With LAK on r2SCAN geometries, we obtain for a Zn atom (bonded to 4 O; 2.45 Å from the defect) at an O vacancy holding one H (charge -1; as H on metal; the missing O was bonded to 2 In and 1 Zn; nearest metals In at 2.1 Å, In at 2.1 Å, Zn at 2.2 Å, Zn at 2.7 Å and Zn at 3.6 Å) in amorphous InGaZnO4 of low density (4.75 g/cm³) (remark: such values missed their lab check; a learned potential made the glass; metals trap two of the electrons, and in HSE06 such forms are almost never as stable as charge +1) a zinc-67 quadrupolar coupling C_Q of 30.6 MHz.